Calculated properties

Fe2Co4AlGaC2 (space group I4/mmm) | PBEsol+SOC (remark: doubtful: it includes the strain energy of another functional's geometry) | ΔH_mix relative to FeCo2AlC (P4/mmm) and FeCo2GaC (P4/mmm) 1.514 meV per atom